| compound | symmetry | case | theory | result |
|---|---|---|---|---|
| rhombohedral NiYGe$_2$ | #166 | - | r2SCAN | resistivity from phonons at 300 K (in the basal plane) 15.34 μΩ cm; resistivity from phonons at 300 K (along c) 16.87 μΩ cm; electron-phonon coupling constant λ 0.258; electrons' mean free path at 300 K 12.02 nm |
| trigonal NbTa$_5$S$_6$ | #162 | - | PBEsol | formation energy -0.9 eV per atom |
| Na2MoBr6 | R-3 | - | PBEsol | net magnetic moment 0.2 μB per atom |
| tetragonal Ag$_5$ScSi | #123 | - | PBEsol | volume 18 Å³ per atom |
| ZnSiO3 | R3c | - | PBEsol | static dielectric constant 24 |
| tetragonal SnMnMg | #129 | - | PBEsol | volume 19 Å³ per atom |
| tetragonal SnGe$_4$C | #119 | under an applied pressure of 3 GPa | HISS | calculated band gap 0.0 eV |
| trigonal Al$_4$In$_2$P$_3$As$_3$ | #156 | -1% biaxial strain parallel to (0001) | HSE06 | strain normal to the (0001) plane 0.534 % |